DFT results

| Formula | Case | Theory | Remark | Binding energy of the O 1s photoemission line (zero at the Fermi level, calibrated using one measured line) [eV] |
|---|---|---|---|---|
| (111) surface of iridium with 25% of its fcc hollows occupied by oxygen in a 2×2 superstructure | surface O atom (bonded to 3 Ir, and to Hf of the adsorbate; 0.1 Å above the adsorbate-free surface's top heavy atom) beside intact adsorbed Hf(NMe2)4, adsorbed at an areal density of 0.98/nm² | RPBE ΔSCF on r²SCAN+rVV10 geometries | its lab check passed, but had no case like this | 530.50 |